Calculated properties

## dissociation step *RuCl2(CO)3 → *RuCl2(CO)2 + *CO on Cl/Ru(0001) with 3.9 Cl atoms per nm² already on the surface, simulation cell of 1.02 nm² in the surface plane
harmonic transition-state theory on optB88-vdW//rev-vdW-DF2 results
remark: the same calculation in rev-vdW-DF2 missed its lab check on clean surfaces' barriers; the layer rearranges into a higher form than its reference, and a lower one may exist; the saddle has no imaginary mode on a rigid slab; may be too fast, as any rise to the separated fragments isn't counted
200 °C forward rate constant, log10(k/s⁻¹): 9.7
300 °C forward rate constant, log10(k/s⁻¹): 10.1
400 °C forward rate constant, log10(k/s⁻¹): 10.3